compound	symmetry	case	theory	remark	result
beta-MoGe2	-	-	r²SCAN+D3(BJ)-ATM	-	electronic density of states near the Fermi level (within about 0.2 eV) 0.151 states/eV per atom; avg. Fermi velocity vF 4.287 10⁵ m/s
ZrNiCuAl	P-3m1	-	HSE12s+SOC	-	electronic density of states near the Fermi level (within about 0.2 eV) 0.429 states/eV per atom
W3V2N5	#187	-	LDA	-	electronic density of states near the Fermi level (within about 0.2 eV) 0.433 states/eV per atom
Pd2Pt	#164	-	r2SCAN	-	electronic density of states near the Fermi level (within about 0.2 eV) 1.883 states/eV per atom; avg. Fermi velocity vF 3.062 10⁵ m/s
Zn2In7	#162	in the In7Pb2 lattice	HSE06	doubtful	electronic density of states near the Fermi level (within about 0.2 eV) 0.513 states/eV per atom
TaGe2	#181	in the TaSi2 lattice	r2SCAN	doubtful	electronic density of states near the Fermi level (within about 0.2 eV) 0.323 states/eV per atom
Zn2BaSi2	#164	-	SCAN+rVV10	-	electronic density of states near the Fermi level (within about 0.2 eV) 0.560 states/eV per atom
HfSe	#187	-	vdW-DF	-	electronic density of states near the Fermi level (within about 0.2 eV) 0.079 states/eV per atom